With LDA, we obtain for HfTaNb2N4 (P2/m) an E<sub>f</sub> of -1.60 eV/atom.
Calculations on TiNbCo<sub>4</sub> (F-43m) with LDA yield an E<sub>f</sub> of -0.30 eV/atom.
With SCAN, we obtain for La<sub>3</sub>Si<sub>2</sub> (P4/mbm) (biaxially strained by -1.6% in the (001) plane) a theoretical band gap E<sub>g</sub> of 0.00 eV.
Calculations on Pb<sub>2</sub>TiFeO<sub>6</sub> (P4/mmm) with PBE yield a magnetic moment of 0.34 μB per atom.
With revTPSS, we obtain for ordered Co<sub>2</sub>Hf<sub>0.5</sub>Zr<sub>0.5</sub>Si<sub>2</sub> (Cmmm) a D(E) averaged from about 0.2 eV below to about 0.2 eV above E<sub>F</sub> of 0.469 states/eV per atom.
With SevenNet-0+D3(BJ) (machine-learned potential), we obtain for MoCrS<sub>4</sub> (P-6m2) (biaxially strained by +1.2% in the (0001) plane) a V/N of 16.5 Å³ per atom.
With PBEsol, we obtain for PtPdNi<sub>2</sub>Si<sub>4</sub> (Pm) (uniaxial strain ε = +1.5% along [010]) a V/N of 13.3 Å³ per atom.
With PET-OMat-S (machine-learned potential), we obtain for Pt3CoGeSi3 (Pm) a frequency of the lowest Γ-point optical mode (negative values denote imaginary frequencies) of 57.02 cm-1.